Formula  Symmetry  Case  Functional  Computed band gap [eV]
ordered WS1.25Se0.75  Pm, #6  ordered, space group Pm, 35% unlike pairs  GW (G0W0@PBE)  1.2
GeSi5  P3m1, #156  -  HSE  1.2